DFT results

formula & space group & method & result \\
\hline
LaTe$_3$ (lanthanum tritelluride) & #63 & r2SCAN+D4 & shear modulus 23 GPa; Young's modulus 57 GPa \\
Lu6 O12 U1 & #148 & a fit to the RPA's screening (on r2SCAN's bands) & inverse range of the screening 1.45 Å⁻¹ \\